DFT results

Q: What does r²SCAN give for Sb migration by the vacancy mechanism in WSi2 in I4/mmm (on Si's site, paired with a vacancy of Si)?
A: The QTAIM (Bader) net atomic charge of Sb at the saddle point is -0.06 e, the μ(Sb) at the transition state is 0 μB, the saddle-point relaxation volume is 8.6 Å³, the shortest Sb–W separation in the transition-state geometry is 2.65 Å and the shortest Sb–Si separation in the transition-state geometry is 2.67 Å.

Task: estimate the r²SCAN result for vacancy-mediated migration of antimony in orthorhombic Mo<sub>2</sub>C in Pbcn, #60 (replacing molybdenum, paired with a molybdenum vacancy, with a < c < b).
Answer: antimony Bader net charge in the minimum-energy state -0.02 e, local magnetic moment on Sb in the most stable configuration 0 μB, defect-induced volume change upon relaxation, lowest-energy state 1.1 Å³, shortest Sb-Mo distance in the lowest-energy state 2.64 Å and shortest Sb-C distance in the lowest-energy state 2.76 Å

Task: estimate the r²SCAN result for an extra Sb atom in amorphous TaC (relaxed from the largest voids, mean over sites) (remark: a learned potential made the glass).
Answer: net atomic charge of Sb from Bader analysis, saddle point of the easiest hop -0.05 e, atoms-in-molecules (AIM) volume of Sb at the saddle of the easiest diffusion jump 22.6 Å³, local moment on the Sb atom at the top of the lowest migration barrier 0 μB and NN distance of Sb (saddle point, lowest-barrier hop) 2.31 Å

Task: estimate the r²SCAN result for antimony incorporated on the silicon sublattice in hexagonal NbSi<sub>2</sub> in P6<sub>2</sub>22, #180.
Answer: Bader charge on Sb -0.40 e, atomic magnetic moment of antimony 0 μB, defect relaxation volume 9.1 Å³, shortest Sb-Nb interatomic distance 2.69 Å and shortest Sb-Si interatomic distance 2.70 Å